When BaGa2H2 [#164] (under uniaxial strain of +1.5% in the [0001] direction) is calculated with r2SCAN, the electronic density of states near the Fermi level (within about 0.2 eV) is 0.047 states/eV per atom, the strain-induced change in total energy is 0.600 meV per atom and the uniaxial stress (+ tensile, − compressive) is 0.868 GPa.
When In2Au3Sn2 [#12] (at the lattice parameters of In2Cu3Sn2) is calculated with WC, the electronic density of states near the Fermi level (within about 0.2 eV) is 0.343 states/eV per atom.
When MnCoPd6 [P4/mmm] is calculated with PBEsol, the electronic density of states near the Fermi level (within about 0.2 eV) is 1.166 states/eV per atom, the spin polarisation of the electronic states near the Fermi level is -42.32 % and the largest on-site spin moment is 3.815 μB.
We ran PBE on ordered W0.5Mo0.5N [#187] and found that its electronic density of states near the Fermi level (within about 0.2 eV) is 0.568 states/eV per atom and its average Fermi velocity is 6.053 10⁵ m/s.
When fcc In is calculated with rev-vdW-DF2, the electronic density of states near the Fermi level (within about 0.2 eV) is 0.476 states/eV per atom and the average Fermi velocity is 13.73 10⁵ m/s.
We ran rev-vdW-DF2 on ordered Si0.5Ge0.3Sn0.2 [#160] (2 GPa) and found that its electronic density of states near the Fermi level (within about 0.2 eV) is 0.203 states/eV per atom.
We ran LDA on NbZr2O6 [P-3m1] and found that its electronic density of states near the Fermi level (within about 0.2 eV) is 0.741 states/eV per atom.
When ordered Mg0.25Hg0.5Zn0.25O [#47] is calculated with r2SCAN, the electronic density of states near the Fermi level (within about 0.2 eV) is 0.122 states/eV per atom.